Simulation summary

K2Cu2HgCl6 in No. 12 by r2SCAN+rVV10 => mean atoms-in-molecules (AIM) basin volume for K 22.5 Å3, mean atoms-in-molecules (AIM) basin volume for Cu 15.3 Å3, mean atoms-in-molecules (AIM) basin volume for Hg 20.5 Å3, mean atoms-in-molecules (AIM) basin volume for Cl 30.9 Å3
RbLuCdTe3 in No. 63 by r2SCAN+rVV10 => mean atoms-in-molecules (AIM) basin volume for Rb 29.3 Å3, mean atoms-in-molecules (AIM) basin volume for Lu 16.1 Å3, mean atoms-in-molecules (AIM) basin volume for Cd 21.7 Å3, mean atoms-in-molecules (AIM) basin volume for Te 46.3 Å3
Ca5Pt3 in I4/mcm by DFT (r2SCAN) => mean atoms-in-molecules (AIM) basin volume for Ca 15.6 Å3, mean atoms-in-molecules (AIM) basin volume for Pt 41.0 Å3
AcSiBO5 in No. 152 by DFT (r2SCAN) => mean atoms-in-molecules (AIM) basin volume for Ac 20.8 Å3, mean atoms-in-molecules (AIM) basin volume for Si 2.8 Å3, mean atoms-in-molecules (AIM) basin volume for B 1.2 Å3, mean atoms-in-molecules (AIM) basin volume for O 14.5 Å3
Mg3PdIn3Ge2 in No. 189 by DFT (r2SCAN) => mean atoms-in-molecules (AIM) basin volume for Mg 7.2 Å3, mean atoms-in-molecules (AIM) basin volume for Pd 26.5 Å3, mean atoms-in-molecules (AIM) basin volume for In 23.5 Å3, mean atoms-in-molecules (AIM) basin volume for Ge 33.1 Å3
Sr5AuZn4 in No. 123 by DFT (r2SCAN) => mean atoms-in-molecules (AIM) basin volume for Sr 21.5 Å3, mean atoms-in-molecules (AIM) basin volume for Au 37.7 Å3, mean atoms-in-molecules (AIM) basin volume for Zn 36.0 Å3
AuAlCr4S8 in No. 216 by DFT (r2SCAN) => mean atoms-in-molecules (AIM) basin volume for Au 23.4 Å3, mean atoms-in-molecules (AIM) basin volume for Al 5.7 Å3, mean atoms-in-molecules (AIM) basin volume for Cr 9.8 Å3, mean atoms-in-molecules (AIM) basin volume for S 23.3 Å3
MoSb2Se in No. 14 by DFT (r2SCAN) => mean atoms-in-molecules (AIM) basin volume for Mo 15.0 Å3, mean atoms-in-molecules (AIM) basin volume for Sb 30.3 Å3, mean atoms-in-molecules (AIM) basin volume for Se 26.0 Å3
Li4Y3VO8 in No. 5 by r2SCAN+U => mean atoms-in-molecules (AIM) basin volume for Li 3.4 Å3, mean atoms-in-molecules (AIM) basin volume for Y 12.1 Å3, mean atoms-in-molecules (AIM) basin volume for V 8.3 Å3, mean atoms-in-molecules (AIM) basin volume for O 16.1 Å3
C12H11Br2NO4 in P-1 by r2SCAN+rVV10 => mean atoms-in-molecules (AIM) basin volume for C 8.8 Å3, mean atoms-in-molecules (AIM) basin volume for H 6.2 Å3, mean atoms-in-molecules (AIM) basin volume for O 16.7 Å3, mean atoms-in-molecules (AIM) basin volume for N 10.2 Å3, mean atoms-in-molecules (AIM) basin volume for Br 34.7 Å3
HfNi2Zn in No. 194 by DFT (r2SCAN) => mean atoms-in-molecules (AIM) basin volume for Hf 13.7 Å3, mean atoms-in-molecules (AIM) basin volume for Ni 14.5 Å3, mean atoms-in-molecules (AIM) basin volume for Zn 13.3 Å3
La2MgCoZn in No. 123 by DFT (r2SCAN) => mean atoms-in-molecules (AIM) basin volume for La 27.6 Å3, mean atoms-in-molecules (AIM) basin volume for Mg 31.3 Å3, mean atoms-in-molecules (AIM) basin volume for Co 18.6 Å3, mean atoms-in-molecules (AIM) basin volume for Zn 26.1 Å3
BaCu6Te6Se in No. 3 by DFT (r2SCAN) => mean atoms-in-molecules (AIM) basin volume for Ba 27.4 Å3, mean atoms-in-molecules (AIM) basin volume for Cu 14.8 Å3, mean atoms-in-molecules (AIM) basin volume for Te 33.5 Å3, mean atoms-in-molecules (AIM) basin volume for Se 23.4 Å3
CaMg3Zn in No. 11 by DFT (r2SCAN) => mean atoms-in-molecules (AIM) basin volume for Ca 17.7 Å3, mean atoms-in-molecules (AIM) basin volume for Mg 18.4 Å3, mean atoms-in-molecules (AIM) basin volume for Zn 48.6 Å3
Na7Ta(SO4)6 in No. 148 by DFT (r2SCAN) => mean atoms-in-molecules (AIM) basin volume for Na 9.1 Å3, mean atoms-in-molecules (AIM) basin volume for Ta 8.9 Å3, mean atoms-in-molecules (AIM) basin volume for S 3.6 Å3, mean atoms-in-molecules (AIM) basin volume for O 16.8 Å3
CuInMo2O8 in No. 15 by DFT (r2SCAN) => mean atoms-in-molecules (AIM) basin volume for Cu 9.8 Å3, mean atoms-in-molecules (AIM) basin volume for In 11.5 Å3, mean atoms-in-molecules (AIM) basin volume for Mo 8.9 Å3, mean atoms-in-molecules (AIM) basin volume for O 12.2 Å3
Ba2ScPuS6 in No. 14 by r2SCAN+rVV10 => mean atoms-in-molecules (AIM) basin volume for Ba 26.6 Å3, mean atoms-in-molecules (AIM) basin volume for Sc 10.0 Å3, mean atoms-in-molecules (AIM) basin volume for Pu 17.3 Å3, mean atoms-in-molecules (AIM) basin volume for S 29.1 Å3
LaMnNi3Al in No. 187 by DFT (r2SCAN) => mean atoms-in-molecules (AIM) basin volume for La 20.9 Å3, mean atoms-in-molecules (AIM) basin volume for Mn 12.7 Å3, mean atoms-in-molecules (AIM) basin volume for Ni 17.2 Å3, mean atoms-in-molecules (AIM) basin volume for Al 8.6 Å3
Bi4Te3S3 in No. 160 by r2SCAN+rVV10 => mean atoms-in-molecules (AIM) basin volume for Bi 24.6 Å3, mean atoms-in-molecules (AIM) basin volume for Te 40.0 Å3, mean atoms-in-molecules (AIM) basin volume for S 28.2 Å3
Rh4PdPt5 in No. 123 by DFT (r2SCAN) => mean atoms-in-molecules (AIM) basin volume for Rh 13.5 Å3, mean atoms-in-molecules (AIM) basin volume for Pd 14.1 Å3, mean atoms-in-molecules (AIM) basin volume for Pt 15.8 Å3
Zr3Ir2AuZn3 in No. 189 by DFT (r2SCAN) => mean atoms-in-molecules (AIM) basin volume for Zr 13.7 Å3, mean atoms-in-molecules (AIM) basin volume for Ir 24.2 Å3, mean atoms-in-molecules (AIM) basin volume for Au 22.9 Å3, mean atoms-in-molecules (AIM) basin volume for Zn 14.4 Å3
La2ZnSnBi3 in P-4m2 by r2SCAN+rVV10 => mean atoms-in-molecules (AIM) basin volume for La 24.0 Å3, mean atoms-in-molecules (AIM) basin volume for Zn 18.2 Å3, mean atoms-in-molecules (AIM) basin volume for Sn 31.6 Å3, mean atoms-in-molecules (AIM) basin volume for Bi 37.0 Å3
Mg3Pt3CuZn2 in No. 189 by DFT (r2SCAN) => mean atoms-in-molecules (AIM) basin volume for Mg 5.3 Å3, mean atoms-in-molecules (AIM) basin volume for Pt 24.6 Å3, mean atoms-in-molecules (AIM) basin volume for Cu 17.2 Å3, mean atoms-in-molecules (AIM) basin volume for Zn 13.0 Å3
PbFe2(SeO3)4 in No. 1 by r2SCAN+U => mean atoms-in-molecules (AIM) basin volume for Pb 22.8 Å3, mean atoms-in-molecules (AIM) basin volume for Fe 7.6 Å3, mean atoms-in-molecules (AIM) basin volume for Se 15.2 Å3, mean atoms-in-molecules (AIM) basin volume for O 14.5 Å3
Na2Tl2IrO6 in No. 12 by DFT (r2SCAN) => mean atoms-in-molecules (AIM) basin volume for Na 8.7 Å3, mean atoms-in-molecules (AIM) basin volume for Tl 18.1 Å3, mean atoms-in-molecules (AIM) basin volume for Ir 11.8 Å3, mean atoms-in-molecules (AIM) basin volume for O 14.9 Å3
Ba2Zn2Sn in Cmmm by DFT (r2SCAN) => mean atoms-in-molecules (AIM) basin volume for Ba 28.8 Å3, mean atoms-in-molecules (AIM) basin volume for Zn 27.2 Å3, mean atoms-in-molecules (AIM) basin volume for Sn 43.8 Å3
Hf4CrZn3 in No. 123 by DFT (r2SCAN) => mean atoms-in-molecules (AIM) basin volume for Hf 16.5 Å3, mean atoms-in-molecules (AIM) basin volume for Cr 18.2 Å3, mean atoms-in-molecules (AIM) basin volume for Zn 18.8 Å3
Tl3ThSb3Se8 in R-3m by r2SCAN+rVV10 => mean atoms-in-molecules (AIM) basin volume for Tl 30.7 Å3, mean atoms-in-molecules (AIM) basin volume for Th 22.2 Å3, mean atoms-in-molecules (AIM) basin volume for Sb 22.4 Å3, mean atoms-in-molecules (AIM) basin volume for Se 33.2 Å3
Sr2Pt4Al3 in No. 64 by DFT (r2SCAN) => mean atoms-in-molecules (AIM) basin volume for Sr 16.6 Å3, mean atoms-in-molecules (AIM) basin volume for Pt 28.7 Å3, mean atoms-in-molecules (AIM) basin volume for Al 7.7 Å3
BaSr2Au8Sn3 in No. 12 by DFT (r2SCAN) => mean atoms-in-molecules (AIM) basin volume for Ba 25.5 Å3, mean atoms-in-molecules (AIM) basin volume for Sr 18.5 Å3, mean atoms-in-molecules (AIM) basin volume for Au 25.7 Å3, mean atoms-in-molecules (AIM) basin volume for Sn 22.4 Å3
Sr3Ga3Al8 in No. 71 by DFT (r2SCAN) => mean atoms-in-molecules (AIM) basin volume for Sr 18.9 Å3, mean atoms-in-molecules (AIM) basin volume for Ga 25.1 Å3, mean atoms-in-molecules (AIM) basin volume for Al 21.7 Å3
Ti2VAuN in No. 123 by DFT (r2SCAN) => mean atoms-in-molecules (AIM) basin volume for Ti 9.7 Å3, mean atoms-in-molecules (AIM) basin volume for V 10.8 Å3, mean atoms-in-molecules (AIM) basin volume for Au 26.8 Å3, mean atoms-in-molecules (AIM) basin volume for N 10.8 Å3